Calculated properties

borosilicate glass (BSG) with 4 B atoms per 15 Si atoms (Si₃₀B₈O₇₂ cell), reaction Si-O + NH3 → Si-NH2 + H-O of one molecule with one Si-O bond, one bond chosen as representative, 1.61 Å long, coordination 4 O at the attacked Si and 2 Si at the leaving O, angle at that O 148° by transition-state theory on r²SCAN+rVV10 (remark: not checked against measurements; the glass is a bond-switching model; no tunnelling or back reaction) -> log10 of the pre-exponential factor in s⁻¹ at 900 °C, including the zero-point contribution 9.2
amorphous In-Ga oxide (In:Ga = 1:2), O atom (bonded to 3 Ga; 3.12 Å from the defect) at interstitial H (charge +1; as a hydroxyl; nearest metals Ga at 2.5 Å, Ga at 2.7 Å, Ga at 2.7 Å, In at 2.7 Å and Ga at 3.3 Å) by r2SCAN meta-GGA (remark: such values missed their lab check; a learned potential made the glass) -> electric quadrupole coupling constant C_Q of the O-17 nucleus 6.53 MHz, asymmetry parameter η of the electric field gradient tensor 0.21
a single Co adatom at a B step (with a triangular microfacet) of Ru(0001) by transition-state theory on PBEsol (remark: the same calculation in r2SCAN+rVV10 missed its lab check on barriers) -> single-path hop rate of a step-attached adatom along the step foot at 25 °C 1500 s⁻¹, single-path hop rate of a step-attached adatom along the step foot at 100 °C 100000 s⁻¹, single-path hop rate of a step-attached adatom along the step foot at 250 °C 1.3e+07 s⁻¹, single-path hop rate of a step-attached adatom along the step foot at 400 °C 1.8e+08 s⁻¹
free-standing θ-Al₂O₃(2̄01) slab (C2/m) with 6 cation layers, Miller indices referred to a 11.8 × 2.9 × 5.6 Å cell, 2×1 surface cell, 2 HF adsorbed per 41 Å² cell on each surface by r²SCAN+rVV10 (remark: not checked against measurements) -> relative change in interlayer spacing from the bulk value for cation layers 1 and 2 (layer 1 at the surface, mean of the two faces) 5.1 %, relative change in interlayer spacing from the bulk value for cation layers 2 and 3 (layer 1 at the surface, mean of the two faces) -0.4 %, relative change in interlayer spacing from the bulk value for cation layers 3 and 4 (layer 1 at the surface, mean of the two faces) 0.8 %
a-Si₂N₂O (1.7 NH₂ nm⁻², 3.4 OH nm⁻², 3.4 NH nm⁻²), etch step (*NH)2(*O)SiF + HF(g) + H2O(g) → (*NH)(*O)SiF2 + *NH2 + H2O(g) (HF breaking the Si-N back bond, with H2O as the proton's relay), site: Si, initial bonds (Å): F 1.59, O 1.64, N 1.69, N 1.71, bond broken: 1.71 Å, cell area: 1.18 nm² by transition-state theory on RPBE//r²SCAN+rVV10 (remark: r2SCAN+rVV10 missed its lab check on barriers; a higher saddle may lie on the way; a proton is already shared or passed in the adsorbed state; its edge-sharing tetrahedra may be unusually reactive; one patch of a glass that a learned potential made; one site of one small amorphous model; the surface is metastable, as it has a lower form) -> log10 of the rate constant in s⁻¹ for passage from the adsorbed state through the TS at 25 °C -13.9, log10 of the rate constant in s⁻¹ for passage from the adsorbed state through the TS at 250 °C -2.9, log10 of the rate constant in s⁻¹ for passage from the adsorbed state through the TS at 600 °C 2.8
w-Al₀.₆₇Sc₀.₃₃N(0001) capacitor (Pt(111) electrodes, shorted, V = 0), 8 cation planes thick, ordered alloy with zigzag chains of the rarer cation, fcc Pt strained to fit the film, abrupt single-domain model, with Ru in place of the metal of the electrode's first plane at its top interface by RPBE on r²SCAN+rVV10 geometries (remark: not checked against measurements; an electrode reconstructed) -> average electron barrier of the two contacts, poled up minus poled down -0.10 eV, energy difference between polarization states (up minus down) 1.36 J m-2
wurtzite AlN (P63mc), C on N's site next to interstitial H, charge +1, Cs symmetry, atom: the defect's C, with 1 H and 4 Al as neighbours by r2SCAN meta-GGA -> on-site force constant along the stiffest axis (all other atoms fixed) 43.9 eV/Å², on-site force constant along the intermediate principal axis (all other atoms fixed) 10.6 eV/Å², on-site force constant along the softest direction (all other atoms fixed) 10.2 eV/Å²
α-cristobalite SiO₂(101) with 4.9 single Si-OH groups per nm², reaction O-Ni(acac)* + H2O + H2O → O-Ni(OH)* + Hacac + H2O (co-reactant's ligand exchange; following O-H* + Ni(acac)2 → O-Ni(acac)* + Hacac; the grafted Ni is bonded to one O and one OH of the surface), 1.63 nm² simulation cell by ωB97M-V//r²SCAN+rVV10 (remark: r2SCAN+rVV10 missed its lab check on barriers; no saddle was found) -> activation energy from the adsorbed state 2.86 eV